| compound | space group | system | method | result |
|---|---|---|---|---|
| trigonal ordered Sn0.5Si0.5O2 | P-3m1 | - | SevenNet-0 (machine-learned potential) | bulk modulus 99 GPa |
| monoclinic Ge4S2SeTe | Pm | ε_biax = +3% in the (001) plane | HSE06@PBE | computed min. direct gap 1.275 eV |
| hexagonal CdZnSi | P-6m2 | - | DFT-LDA | near-Fermi-level density of states (DOS, window half-width ≈ 0.2 eV) 0.403 states/eV per atom |
| monoclinic ordered Ta1.5Nb0.5O5 | Pm | ε_biax = -1.2% in the (001) plane | GGA-PBEsol | average volume per atom 13.7 Å^3/atom |